bare TiN(100), reaction [CHO2]* + Mo(CO)6 → [CHO2]Mo(CO)5* + CO at a full inhibitor layer of HCOOH (bound by HCOOH → CHO2* + ½ H2; 5.6 per nm²), less one molecule per cell,, 1.78 nm² cell
functional: rev-vdW-DF2//r2SCAN+rVV10
remark: not checked against measurements; from a constrained structure, not a true saddle; its electronic state is in doubt
activation barrier relative to the adsorbed state: 1.65 eV

β-Si3N4(0001) with 6.0 OH and 6.0 NH per nm², carrying the product of O-H* + Mo(PhEt)2 → O-Mo(PhEt)(PhEt·H)*, reaction Mo(PhEt)(PhEt·H)* + H2 → MoH(PhEt)* + PhEt·H2, supercell area of 1.50 nm²
functional: HSE06-D3(BJ)//r2SCAN+rVV10
remark: not checked against measurements; a higher saddle may lie on the way; a lower path may exist; the reference surface relaxed to a lower form; the slab has a lower form; the surface rearranged as it relaxed
activation barrier relative to the adsorbed state: 1.07 eV
transition-state energy referenced to the reactants at infinite separation: 0.98 eV

Si(100)-(2×1):Cl with one Cl per dimer atom, reaction Mo(PhEt)2 → Mo(PhEt)* + PhEt (Mo(PhEt)2 = bis(ethylbenzene)molybdenum), supercell area of 1.18 nm²
functional: r2SCAN+rVV10
remark: this method missed its lab check on barriers; a lower path may exist; an electron probably moves on adsorption; from a constrained structure, not a true saddle; its electronic state is in doubt
activation barrier relative to the adsorbed state: 2.25 eV